Calculated properties

## WFePt₂ [P4/mmm, tetragonal]
PBEsol+DMFT results
maximum long-time d-shell magnetic moment in the paramagnetic phase: 2.580 μ_B
instantaneous d-shell moment (maximum over sites): 2.768 μ_B

## Sr₈Pd₅Au [I4̄, tetragonal], Ba substituting for Sr (Ba_Sr) (next to 1 Au and 2 Pd), substitution level 1/16
DFT (PBEsol) results
near-Fermi-level density of states (DOS, window half-width ≈ 0.4 eV): 0.469 states/eV per atom

## Ti₃Ag₃S₈ [R3̄m, rhombohedral], neutral S-site vacancy (V_S) (next to 1 Ag and 3 Ti), 28-atom supercell, elemental reference states
GAM results
remark: doubtful: it includes the strain energy of another functional's geometry
formation energy E_f: 1.60 eV

## ZrTi₂GeO₈(100) surface [Cmm2, orthorhombic], 9.7-Å-thick slab
HSE06 hybrid DFT results
calculated min. direct gap: 2.953 eV

## blue gold (AuIn₂), Y substituting for Au (Y_Au), substitution level 1/8
r2SCAN meta-GGA results
length of lattice vector a: 6.676 angstrom
average distance from the impurity site to the 8 nearest atoms: 3.099 angstrom
relative change in volume per atom: 4.758 %

## Ti₂TaSi₆(001) surface [C222, orthorhombic], 13.1-Å-thick slab
DFT (PBEsol) results
E_surf: 2.20 J m⁻²

## Ru₂Ni₂Cu₃ [R3m, rhombohedral], Ag substituting for Ru (Ag_Ru) (next to 6 Cu and 6 Ru), 12.5% Ag doping
r²SCAN+SOC results
near-Fermi-level density of states (DOS, window half-width ≈ 0.4 eV): 0.907 states/eV per atom

## CuAl₃(112̄0) surface [R3̄m, rhombohedral], 5.6-Å-thick slab
r2SCAN meta-GGA results
remark: doubtful: the k-mesh, or the interpolation on it, may be too coarse
near-Fermi-level density of states (DOS, window half-width ≈ 0.2 eV): 0.312 states/eV per atom

## ordered Sc₀.₅In₀.₅N [R3m, rhombohedral]
HSE06 hybrid DFT results
calculated maximum gap around the Fermi energy: 1.858 eV
calculated gap between the highest occupied and lowest unoccupied levels: 1.858 eV

## TiCoRh [P2/c]
r2SCAN meta-GGA results
remark: doubtful: it relaxed to a cell whose proportions differ from the given one's by over 8%
near-Fermi-level density of states (DOS, window half-width ≈ 0.4 eV): 0.684 states/eV per atom
spin polarisation near the Fermi level: -23.38 %
largest atomic spin magnetic moment: 1.808 μ_B

## Sr2RuCuZn6 [C2/m]
AM05 results
remark: doubtful: it includes the strain energy of another functional's geometry
E_f: -0.02 eV per atom

## In2Al2Se3Te [Pm]
HSE06+D3(BJ) results
cell volume per atom: 27.1 A^3/atom

## β-yttrium pyrosilicate
r²SCAN+rVV10 results
calculated maximum gap around the Fermi energy: 5.376 eV
calculated gap between the highest occupied and lowest unoccupied levels: 5.376 eV

## LaNi2BiSb [P4/nmm]
MACE-MPA-0 (machine-learned potential) results
E_f: -0.58 eV per atom

## ordered ZnS₀.₄Te₀.₆ [I4̄m2, tetragonal]
Stillinger-Weber (force field) results
elastic stiffness coefficient c44: 22.83 GPa
Hill-averaged Poisson ratio: 0.352
longitudinal sound velocity vl (polycrystalline): 4.635 km s⁻¹
speed of sound (shear waves, polycrystal): 2.217 km s⁻¹
Debye temperature from elastic constants: 254.4 K

## Fe3GeTe2 [P63/mmc], sheet, 1 layer
rVV10 results
vacuum work function: 4.34 eV

## ZrICl [C2/m], sheet, 2 layers
rVV10 results
ionization energy: 4.27 eV

## Al₂SiO₅ [Pnnm, orthorhombic], In substituting for Al (In_Al) (6-fold site), substitution level 1/8
HSE06 hybrid DFT results
energy of substitution: 4.56 eV

## Zr₆NbRh₅ [C2/m, monoclinic]
optB88-vdW results
near-Fermi-level density of states (DOS, window half-width ≈ 0.4 eV): 0.781 states/eV per atom

## TiMnTe₄ [P3̄m1, trigonal]
HISS results
largest atomic spin magnetic moment: 4.128 μ_B

## CdZn₃S₃Se [P3m1, trigonal], neutral Cd antisite on the Zn site (Cd_Zn) (next to 1 S and 3 Se), simulation box of 32 atoms
HSE12 results
calculated maximum gap around the Fermi energy: 2.699 eV
calculated gap between the highest occupied and lowest unoccupied levels: 2.699 eV

## VTe₄, 2D sheet
HISS results
remark: doubtful: the moment doesn't fit the electron count, so bands are partly filled on this k-mesh
calculated gap between the highest occupied and lowest unoccupied levels: 0.000 eV
largest atomic spin magnetic moment: 2.274 μ_B

## Ru₆IrAg [P4/mmm, tetragonal], neutral Ru antisite on the Ag site (Ru_Ag), 32-atom supercell, elemental reference states
HSE06 hybrid DFT results
remark: doubtful: it includes the strain energy of another functional's geometry
formation energy E_f: -2.31 eV

## ThPtAl(101̄0) surface [P6̄2m, hexagonal], 18.7-Å-thick slab
r2SCAN meta-GGA results
E_surf: 1.56 J m⁻²

## Ba₂Cu₂S₃O [Fmmm, orthorhombic]
HSE06 hybrid DFT results
calculated energy band gap: 0.00 eV

## Mg2ZrO4 [I41/amd], Na substituting for Mg, 1 in 8
DD-r²SCANH results
calculated maximum gap around the Fermi energy: 5.649 eV
calculated gap between the highest occupied and lowest unoccupied levels: 0.000 eV
total spin magnetic moment of the cell: 1 μ_B
largest atomic spin magnetic moment: 0.265 μ_B

## K₂NaAg₃C₆N₆ [P3̄1m, trigonal], neutral N-site vacancy (V_N), simulation box of 36 atoms
HSE06 hybrid DFT results
calculated maximum gap around the Fermi energy: 2.451 eV
calculated gap between the highest occupied and lowest unoccupied levels: 2.451 eV
total spin magnetic moment of the cell: 3 μ_B

## ScHf₂Zn₉ [C2/m, monoclinic]
DFT (PBEsol) results
E_f: -0.25 eV per atom

## SrGe₂I₆, neutral I-site vacancy (V_I) (next to 3 Ge) in a sheet, 27-atom supercell, elemental reference states
PET-OMat-S (machine-learned potential) results
formation energy E_f: 1.97 eV

## HfNb₂VN₄(112̄0) surface [P3m1, trigonal], 4.4-Å-thick slab
PBEsol+DMFT results
maximum long-time d-shell magnetic moment in the paramagnetic phase: 0.418 μ_B
instantaneous d-shell moment (maximum over sites): 1.782 μ_B
ratio of the quasiparticle effective mass to the band mass: 1.156

## InAuSb₂(112̄0) surface [P3m1, trigonal], 4.3-Å-thick slab
DFT (PBEsol) results
near-Fermi-level density of states (DOS, window half-width ≈ 0.2 eV): 0.765 states/eV per atom

## WAlN₂(112̄0) surface [P3m1, trigonal], 4.5-Å-thick slab
MS-PBEl results
ionization energy: 3.41 eV